tetragonal RuNb3O10 (I4/mmm); r²SCAN; density 4.64 g/cm³; energy above competing phases 55 meV/atom; cohesive energy 6.23 eV/atom
tetragonal Ta3Pt4C (P4/nmm); r²SCAN; volume 14.9 Å³ per atom
tetragonal MgAu (P42/mmc), (113)-oriented surface; r²SCAN; work function 4.08 eV
rhombohedral Cu5(BO3)Se (R32); r2SCAN+rVV10 (remark: the magnetic order is undecided); largest atomic moment 0.35 μB; magnetisation 0.11 T; size of the spin polarisation at Fermi level 55 %; lead of parallel spins over the best other order 4 meV per magnetic atom
tetragonal V2GaSn (I4/mmm); r²SCAN; energy of formation -0.10 eV per atom
PI3 (P63); HSE06; computed least direct gap 2.94 eV
Cu2Mg2ZnO5 (C2/m); r²SCAN; net moment 0.00 μB per atom
orthorhombic CaCu4O3 (Pmma); r²SCAN; density 6.06 g/cm³; energy above competing phases 91 meV/atom; cohesive energy 4.39 eV/atom; states at Fermi level 0.17 per eV per atom